1. O$_{6}$PdRaTe (#149): r²SCAN oxygen 2p occupation number per atom 5.0, occupied O 2p band center relative to the valence band maximum -2.67 eV
2. GeRbS$_{3}$Tl$_{2}$ (#12): r²SCAN+rVV10 occupied Ge 4s band center relative to the valence band maximum -9.50 eV, germanium 4p occupation number per atom 2.3, sulfur 3p occupation number per atom 4.7, occupied S 3p band center relative to the valence band maximum -2.07 eV
3. Zr2Ta3W (R-3m): r²SCAN unscreened Drude plasma energy 3.86 eV, lowest-energy plasmon 19.28 eV, percentage of solar radiation absorbed by an opaque slab 39 %, VLT (10 nm film) 15 %, hyperbolic spectral bandwidth Δ(ħω) 0.00 eV, average interband ε₂ between 800 and 2500 nm 44
4. Bi$_{2}$InP$_{2}$Pt$_{7}$ (#139): r²SCAN 450 nm reflectance 63 %, 550 nm reflectance 65 %, 633 nm reflectance 62 %, 650 nm reflectance 61 %